Calculated properties

| Compound | Symmetry | System | Functional | Remark | Result |
|---|---|---|---|---|---|
| hexagonal ZnHf5Sb3 | P6_3/mcm | - | r2SCAN meta-GGA | - | elongation of the equilibrium shape 1.19; flatness of the equilibrium shape 1; share of the equilibrium shape on its main form of face 55 %; mean surface energy of the equilibrium shape 1.318 J/m²; formation energy of a 5 nm particle -0.351 eV per atom; sphericity of the equilibrium shape 0.93 |
| TaGe | Pnma | (110) surface | r2SCAN meta-GGA | on (110), C next to Ta, H to Ge and Ta | energy of CH4's fragments side by side in r2SCAN 0.76 eV |
| MgV2O5 | Cmcm | - | r2SCAN+rVV10 | - | calculated band gap 1.64 eV |
| triclinic AlInCu2SeS3 | P1 | - | HSE06 hybrid DFT | - | energy of formation -0.78 eV/atom |
| SOF2 | P21/c | - | r2SCAN+rVV10 | - | volume 14.9 Å³/atom |
| orthorhombic InHgBa3 | Pmc2_1 | - | r2SCAN+rVV10 | the magnetic order is undecided | net moment 0.02 μB/atom |
| rhombohedral MoBi6O12 | R-3 | - | r2SCAN meta-GGA | - | net moment 0.00 μB/atom |
| orthorhombic Y2GeP | Cmcm | - | HSE06 hybrid DFT | - | energy of formation -1.40 eV/atom |
| YNiZn | Pnma | (210) surface | r2SCAN meta-GGA | - | adsorption energy of whole CH4 in r2SCAN -0.24 eV |
| L21 InAu2Sc | - | compare: mixture | BEEF-vdW against the same mixture relaxed again | - | energy in BEEF-vdW above the mixture of its competing phases -7 meV per atom |
| hexagonal ZnTi2C | P6_3/mmc | - | r2SCAN meta-GGA | - | net moment 0.00 μB/atom |
| monoclinic GeSiSe3 | P2_1/c | - | vdW-DF3-opt2 | - | net moment 0.00 μB/atom |
| orthorhombic ZnMg2S3 | Cmc2_1 | gap: HSE06, wavelength: 589, thickness: 500 | r2SCAN with independent particles and HSE06's gap, at long wavelengths | - | long-wave refractive index by independent particles 2.06; long-wave birefringence by independent particles 0.014 |
| tetragonal HgAu5Sr | I-4m2 | - | r2SCAN meta-GGA | - | energy of formation -0.37 eV/atom |
| orthorhombic silicon monoselenide (SiSe) | Cmc2_1 | - | r2SCAN+D4 | - | bulk modulus 28 GPa |
| MoSi2-type Ti2Pd | I4/mmm | - | r2SCAN meta-GGA | - | shear modulus 66 GPa; Young's modulus 172 GPa |